First-principles data

At the hybrid DFT (HSE06) level, a Hf atom (bonded to 6 O at 2.10 to 2.20 Å; 2.1 Å from the defect's centre; 3.6 Å into the orthorhombic Hf0.5Zr0.5O2 from the interface) at an O vacancy (charge 0; 4.5 Å into the orthorhombic Hf0.5Zr0.5O2 from the interface) in a stack of orthorhombic-phase (100) Hf0.5Zr0.5O2 on top of a-SiO2 (remark: one small model of the interface; the alloy is an ordered stand-in) shows a ground-state intrinsic atomic orbital charge q_IAO of Hf of 1.34 e.
According to ωB97M-V//r²SCAN+rVV10, the reaction Sn* + 4 F* + 4 HNMe2(g) → Sn vacancy + Sn(NMe2)4(g) + 4 HF(g) at a top Sn atom (originally bonded to 5 O and 1 F) on fluorinated rutile SnO2(110) slab with 9.3 surface F per nm² (1.29 nm² cell) (remark: r2SCAN+rVV10 missed its lab check on which materials etch; sensitive to the slab's thickness) has an overall reaction energy per removed atom of 8.12 eV.
According to r²SCAN+rVV10, a trivalent silicon defect bonded to two Si atoms and one O atom near the interface of Al-doped HfO2/SiO2 on Si(001) (0.4 Å into the Si from interface 4, the lower (001) face of Si against SiO2, total charge 0, reaction: Si• + H2 → Si-H + H) (remark: one path at one site in one model; the released atom ends up bonded, not free; an end point may not be fully relaxed; the same calculation in HSE06 missed its lab check) has a relative energy of the final state (zero: separated neutral dangling bond and H2 gas molecule) of -0.03 eV.
At the r²SCAN+rVV10//rev-vdW-DF2 level, the reaction Rh(Me-amd)(CO)2* + O* → Rh(CO)2* + CH3NC(CH3)(O)NCH3* on Rh(111) precovered with 10.2 O per nm² (1.57 nm² cell, Me-amd: N,N'-dimethylacetamidinate) (remark: the same calculation in rev-vdW-DF2 missed its lab check on clean surfaces' barriers; the barrier may be too high, as the path starts above the reactants' lowest state; DFT didn't follow the whole path; the slab's lower magnetic state isn't used) shows an energy barrier measured from the isolated adsorbed reactants of 5.11 eV.
At the LAK on r²SCAN geometries level, an O atom (bonded to 3 In and 1 Ga; 3.91 Å from the defect) at an O vacancy (charge +2; the missing O was bonded to 3 In and 1 Ga; nearest metals Ga at 2.3 Å, In at 2.3 Å, In at 2.4 Å, In at 2.7 Å and Ga at 2.9 Å) in amorphous In-Ga oxide (In:Ga = 1:2) (remark: such values missed their lab check; a learned potential made the glass) shows a ¹⁷O NMR quadrupolar coupling parameter C_Q of -2.92 MHz.
According to PBEsol on r²SCAN+rVV10 geometries, free-standing TiO2 in the rutile structure (P42/mnm, (101) slab, thickness = 6 cation layers) (2×1 cell, with 1 × (3 O replaced by 2 N) on each face per 50 Å² cell) (remark: not checked against measurements; these methods wrongly put other TiO2 phases below rutile) has an energy of formation from bulk rutile (P42/mnm), free NH3 and free H2O at 0 K of 514.2 meV per cation.
At the HSE06-D3(BJ) on r²SCAN+rVV10 geometries level, a HfSSe (Se-Hf-S from the bottom) on HfSe2 bilayer midway between AbC AcB and AbC BaC stacking (sites lettered from the bottom, anions in capitals, strained to a common lattice) (remark: not checked against measurements; sensitive to the layer spacing, which this method didn't relax) shows an E − E(AbC AcB) of 22.88 meV per unit cell.
At the optB86b-vdW on r²SCAN geometries level, In in solid solution in Ta4N5 (#87) (rich limits set by the pure elements or spontaneous vacancies, ignoring other compounds) (remark: not checked against measurements; this route is in doubt) shows an equilibrium activation energy for diffusion by the interstitial mechanism, relative to its most stable site (Ta-rich limit) of 5.14 eV and an equilibrium activation energy for diffusion by the interstitial mechanism, relative to its most stable site (N-rich limit) of 6.83 eV.
At the hybrid DFT (HSE06) level, Fe in an interstitial position in sapphire (Al2O3) (in its lowest form at each charge) (remark: the spin is unsure; not checked against measurements) shows a (+3/+2) level relative to the valence band maximum of 1.93 eV, a rate of change with pressure of ET − EV for the (+3/+2) level of -21 meV/GPa and a d(EC − ET)/dp, +3/+2 level of 73 meV/GPa.
At the r²SCAN+rVV10 level, an unsupported (001) nanosheet comprising 6 cationic layers of antipolar Pbca-Hf0.5Zr0.5O2 (indexed on a 10.0 × 5.2 × 5.1 Å cell, Hf and Zr in alternate planes, bare, doped with 2 N for O and 1 O vacancy per 53 Å² cell, dopants in the outermost cation layer) (remark: not checked against measurements; includes a lasting rearrangement of the host) shows a nitrogen doping energy ΔE for film + NH3 → doped film + H2O of 2.599 eV per N and a change in vacuum-level discontinuity on dopant incorporation (surface near the dopants minus remote surface) of 0.29 eV.
At the DFT (r2SCAN) level, B in an interstitial position in wurtzite BeO (#186) (in the lowest form on its migration path) (remark: depends on the cell's size; not checked against measurements) shows a lowest of the three principal elastic dipole components, charge +3, Fermi level pinned to the VBM (positive = lattice dilation) of 0.1 eV, a middle eigenvalue of the elastic dipole tensor, charge state +3, EF at the valence band maximum (positive for lattice expansion) of 4.2 eV and a maximum eigenvalue of the elastic dipole tensor Pij for q = +3 and EF = E_VBM (positive = expansive) of 22.1 eV.
According to r²SCAN on HSE06 geometries, a vacancy of O next to a vacancy of O in ZrSiO4 (I41/amd) (charge -3, spin 1/2, about C1 symmetry, nucleus: Zr with 6 O at 2.20 to 2.68 Å and 1 Zr at 3.09 Å, with the most spin) has a Voronoi atomic spin population ρ of 0.544 electrons.